DFT results

wurtzite gallium nitride [P6₃mc], pair made of Al at the Ga position and Ca at the Ga position, charge 0, spin 1/2, about C1 symmetry, nucleus: Ga with 4 N at 1.92 to 1.96 Å, 1.96 Å from the atom with the most spin | PBEsol on HSE06 geometries (remark: the isotropic part lacks core polarization) | isotropic hyperfine parameter a(⁶⁹Ga) -56.9 MHz | Ga-69 dipolar hyperfine constant A_dip (A∥ = A_iso + 2A_dip) 2.45 MHz
β-gallium oxide [C2/m], pair made of F at the O position and Li at the Ga position, charge +1, spin 1, on the Ga site with 4 O at a mean 1.84 Å and the O site with 3 Ga at a mean 1.91 Å, about Cs symmetry, nucleus: Ga with 6 O at 1.93 to 2.07 Å, 2.01 Å from the atom with the most spin, mean of 2 alike | HSE (remark: the isotropic part lacks core polarization) | isotropic hyperfine parameter a(⁶⁹Ga) -28.6 MHz | Ga-69 dipolar hyperfine constant A_dip (A∥ = A_iso + 2A_dip) -0.27 MHz